| compound | system | functional | remark | result |
|---|---|---|---|---|
| non-crystalline SiO₂ carrying 4.1 Si-CH₃ moieties per nm² | etch step (*O)2Si(CH3)2 + HF(g) + H2O(g) → (*O)SiF(CH3)2 + *OH + H2O(g) (HF breaking the Si-O back bond, with H2O as the proton's relay), reacting Si: initial d(Si-O) = 1.64, 1.65 Å, d(Si-C) = 1.84, 1.85 Å, 1.65 Å bond broken, 1.45 nm² supercell | HSE06-D3(BJ)//r²SCAN+rVV10 with a CCSD(T) cluster correction | not checked against measurements; a lower adsorbed state, with the proton already passed, may exist; one patch of a glass that a learned potential made; one site of one small amorphous model | co-adsorption energy of both molecules before reaction (negative if bound) -0.99 eV |
| gas-phase reaction PtO2 → Pt + O2 | - | optB88-vdW//PBE0-D3(BJ) | not checked against measurements; spin-orbit coupling is treated only roughly; a ground state's spin is unsure | reaction enthalpy at 298 K 388.5 kJ/mol |